According to r2SCAN+rVV10, the reaction HfCl4 → HfCl3* + Cl* at a full inhibitor layer of 3-hexyne (bound by hexyne → C6H9* + ½ H2; 3.2 per nm²), less one molecule per cell, on bare (0001) face of ruthenium (surface cell area 1.57 nm²) (remark: not checked against measurements) has an E(adsorbed products) − E(separated reactants) of -1.47 eV.

According to RPBE//rev-vdW-DF2, the reaction CH2CH* → CH2C* + H* on Mo(321) (remark: not checked against measurements) has a reaction energy E_rxn, non-interacting separate adsorbates of -0.56 eV.

According to RPBE//r2SCAN+rVV10, the reaction ZnEt2 → ZnEt* + Et* (dissociative adsorption) on bare Ir(111) (1.02 nm² cell) (remark: not checked against measurements) has an energy of the product relative to the separated reactants of -1.08 eV and a reaction energy ΔE, separated reactants → product, at the most favorable site found of -1.15 eV.

At the optB88-vdW//rev-vdW-DF2 level, HCO* → CH* + O* on Rh(111) precovered with 7.9 O/nm² (supercell area of 1.01 nm²) (remark: not checked against measurements; the layer rearranges into a higher form than its reference, and a lower one may exist; the search may have missed a lower arrangement of the layer) shows a reaction energy E_rxn, non-interacting separate adsorbates of 0.71 eV.

According to RPBE//rev-vdW-DF2, SiH3CH3(a) → SiH2CH3(a) + H(a) on the Si-terminated (111) face of TiSi2, Strukturbericht C54 (remark: not checked against measurements) has a reaction energy E_rxn, non-interacting separate adsorbates of -0.30 eV.

At the r2SCAN+rVV10 level, the reaction [C4H9S]* + Hf(NEtMe)4 → NEtMe* + [C4H9S]Hf(NEtMe)3 (Hf(NEtMe)4 = tetrakis(ethylmethylamido)hafnium) at a full inhibitor layer of butanethiol (bound by BuSH + OH* → C4H9S* + H2O; 3.3 per nm²) on amorphous HfO2 with 6.7 OH per nm² (1.19 nm² cell) (remark: not checked against measurements; one patch of a glass that a learned potential made) shows an E(adsorbed products) − E(separated reactants) of -0.46 eV and an overall energy change of reaction from isolated reactants to isolated products of 0.13 eV.

At the HSE06-D3(BJ)//r2SCAN+rVV10 level, the etch step (*Si)2GeF2 + F2(g) → (*Si)GeF3 + *SiF (F2 breaking the Ge-Si back bond; once the site has reacted with 1 F2; Ge in place of the reacting Si atom) on Si(100)-(2×1) passivated with one F per dimer atom (two per dimer) (1.18 nm² supercell) (remark: not checked against measurements; a ligand bridges two atoms, which the equation doesn't show; other bonds change too) shows an E(product) − E(separated reactants) of -5.61 eV.

According to optB88-vdW//r2SCAN+rVV10, the reaction BuPO3H2 → O2P(OH)Bu* + H* (by O-H scission; BuPO3H2 = butylphosphonic acid) on amorphous RuO2 film on Ru(0001) bearing 3.8 OH/nm² (model of the native oxide on Ru) (surface cell area 1.57 nm²) (remark: not checked against measurements; its electronic state is in doubt; one patch of a glass that a learned potential made) has an E(adsorbed products) − E(separated reactants) of -1.86 eV.

According to optB88-vdW//r2SCAN+rVV10, the reaction Ru(tmm)(CO)3 → Ru(tmm)(CO)2* + CO (Ru(tmm)(CO)3 = tricarbonyl(trimethylenemethane)ruthenium) at a full inhibitor layer of butanoic acid (bound by nPrCOOH + OH* → C4H7O2* + H2O; 3.4 per nm²) on a-SiO2 slab with 4.1 surface OH per nm² (surface cell area 1.45 nm²) (remark: not checked against measurements; one patch of a glass that a learned potential made; the slab has a lower form) has an E(adsorbed products) − E(separated reactants) of 0.88 eV.

According to r2SCAN+rVV10//rev-vdW-DF2, the reaction Al(CH3CH(CH2)CH3)3Cl* → Al(CH3CH(CH2)CH3)2Cl* + CH3CH(CH2)CH3* on Al/Co-terminated CoAl(110) (remark: this method puts whole depositions too far uphill; the slab's lower magnetic state isn't used) has a reaction energy E_rxn, non-interacting separate adsorbates of -1.22 eV.

According to rev-vdW-DF2, the reaction Al(CH3CH(CH2)CH3)* → Al* + CH3CH(CH2)CH3* on Al/Sc-terminated Al3Sc(111) (remark: this method puts whole depositions too far uphill) has a reaction energy E_rxn, non-interacting separate adsorbates of 0.27 eV.

At the optB88-vdW//r2SCAN+rVV10 level, the reaction [C4H9O3P]H* + HfCl4 → [C4H9O3P]HfCl3* + HCl at a full inhibitor layer of butylphosphonic acid (bound by BuPO3H2 + OH* → PC4H10O3* + H2O; 3.4 per nm²), less one molecule per cell, on amorphous MoO3 with an OH density of 4.1 nm⁻², as a model of native Mo oxide (surface cell area 1.46 nm²) (remark: not checked against measurements; one patch of a glass that a learned potential made; the reference layer relaxed to a lower form) shows an E(adsorbed products) − E(separated reactants) of -1.23 eV.

According to optB88-vdW//rev-vdW-DF2, the reaction Ni(Me-amd)2* → Ni(CH3NC(CH3)NCH2)(Me-amd)* + H* on Ni/Si-terminated NiSi(111) (Me-amd: N,N'-dimethylacetamidinate) (remark: this method puts whole depositions too far uphill) has a reaction energy E_rxn, non-interacting separate adsorbates of -1.00 eV.

At the RPBE//rev-vdW-DF2 level, HCHO* dissociation to HCO* and H* on Mo/Si-terminated t-MoSi2(110) (remark: not checked against measurements) shows a reaction energy E_rxn, non-interacting separate adsorbates of 0.08 eV.

At the RPBE//r2SCAN+rVV10 level, the reaction H* + H* → H2(g) (recombinative desorption) at two neighbouring top atoms (Ga-H and Ga-H) on H-covered GaN(0001), with one In atom in the nearest like top site that isn't bonded to the site (H on three top atoms in four, 1.05 nm² cell) (remark: not checked against measurements; a state may be no true minimum) shows an energy of reaction to the adsorbed products (desorption not included) of 2.04 eV and a ΔE_des of the gaseous product of -0.07 eV.

According to rev-vdW-DF2//r2SCAN+rVV10, the reaction Ru(C5H5)* + H2 → RuH* + CpH on amorphous Si3N4 with 4.3 NH2 and 4.3 NH per nm², carrying the product of N-H* + RuCp2 → N-Ru(C5H5)* + CpH (1.16 nm² cell) (remark: not checked against measurements; its edge-sharing tetrahedra may be unusually reactive; one patch of a glass that a learned potential made; the reference surface relaxed to a lower form; the slab has a lower form; the surface rearranged as it relaxed) has an overall energy change of reaction from isolated reactants to isolated products of 2.90 eV.